DFT results

Calculations on Pca2₁ HfO2 with 3.12% Ca on cation sites, compensated by vacancies on 1.56% of O sites ((111) epitaxial film, biaxial strain of +3%, alloy modelled by one Hf31CaO63 SQS, spatially uniform switching by oxygen transit through the metal planes, via Pbcm) with r2SCAN+rVV10 (remark: not checked against measurements) yield a polarization switching barrier of 173.9 meV per formula unit, an E_reversed − E_initial (dopants fixed in place) of -3.4 meV per formula unit, a half the switched polarization along c of 74.9 μC/cm2 and a spontaneous polarization in the film thickness direction of 42.1 μC/cm2.
Calculations on wurtzite AlN with In on 33.3% of the cation sites ((0001) film at +1% biaxial strain, one quasi-random Al32In16N48 cell, uniform polarization reversal through the layered hexagonal structure) with LDA (remark: not checked against measurements) yield a polarization switching barrier of 444.7 meV per formula unit, an E_reversed − E_initial (dopants fixed in place) of -0.2 meV per formula unit and a half the switched polarization along c of 123.1 μC/cm2.